Calculations on Hf2MnIn [P4/mmm] with GGA-PBEsol yield a volume of 18.2 Å³/atom.
With MACE-MPA-0 (machine-learned potential), we obtain for Cu substituting for Ru in RuN2 [Pnnm] (1 in 8) a substitution energy of 0.25 eV.
Calculations on the (110) surface of Ag7In3 [C2/m] (8.1 Å film) with r²SCAN (remark: doubtful) yield a density of states within about 0.2 eV of the Fermi level of 0.283 states/eV per atom.
Calculations on a (110) film of YScAgCu (about 10 Å thick) with MGGAC yield a density of states within about 0.2 eV of the Fermi level of 0.887 states/eV per atom.
With GGA-PBEsol, we obtain for monoclinic Ba<sub>5</sub>Sb<sub>2</sub>O<sub>2</sub> [No. 12] a hole mass (harmonic mean over directions) of 1.147 m_e.
Calculations on the Se<sub>Bi</sub> defect in monoclinic IrAgBi<sub>2</sub>O<sub>8</sub> [No. 10] (1/4 substitution) with OFR2 (remark: doubtful: it includes the strain energy of another functional's geometry) yield a substitution energy of 2.22 eV.
Calculations on the Pb<sub>Al</sub> defect (next to 1 N) in monoclinic In<sub>3</sub>Al<sub>2</sub>N<sub>4</sub>As [No. 8] (1/6 substitution) with HSE yield a density of states within about 0.4 eV of the Fermi level of 0.081 states/eV per atom.
Calculations on the (10-10) surface of Sc3CoIn [P63/mmc] (11.8 Å film) with GGA-PBEsol yield a work function of 3.43 eV.
Calculations on the (010) surface of Pb2HgS2I2 [C2/m] (4.4 Å film) with HSE yield an ionization energy of 6.36 eV.
With r²SCAN, we obtain for the Al<sub>Ga</sub> defect (5-fold site) in tetragonal Ca<sub>2</sub>Ir<sub>4</sub>ZnGa<sub>3</sub> [No. 115] (x_Al = 6.67%) a lattice constant a of 4.197 Å, a lattice constant c of 10.23 Å, a mean distance from the doped site to its 5 nearest neighbours of 2.450 Å and a change in volume per atom of 0.100 %.
With MS-B86bl, we obtain for the (100) face of tetragonal Au<sub>4</sub>InSnSb<sub>2</sub> [No. 139] (slab thickness = 11.3 Å) (remark: doubtful: it includes the strain energy of another functional's geometry) a surface energy of 0.37 J/m2.
Calculations on Pt2Al3 [C2/m] with HSE yield a volume of 15.9 Å³/atom.
With rMS-RPBEl, we obtain for TiMoC2 [R-3m] a density of states within about 0.4 eV of the Fermi level of 0.336 states/eV per atom.
With HSEsol, we obtain for orthorhombic CaPtAl [No. 62] a density of states within about 0.4 eV of the Fermi level of 0.410 states/eV per atom.
With rMS-RPBEl, we obtain for trigonal Sr<sub>3</sub>Fe<sub>2</sub>SnO<sub>9</sub> [No. 164] a density of states within about 0.4 eV of the Fermi level of 0.114 states/eV per atom, a spin polarisation near the Fermi level of 35.04 % and a largest spin moment on one atom of 3.349 μB.
With HSE, we obtain for the (100) face of ST12 germanium (H-passivated thin film, t = 5.9 Å) a computed band gap of 2.02 eV.